Simulation summary

When orthorhombic EuZnSi in No. 71 is calculated with DFT (PBEsol), the longest Eu–X distance (X = first-shell neighbor) is 3.171 angstrom.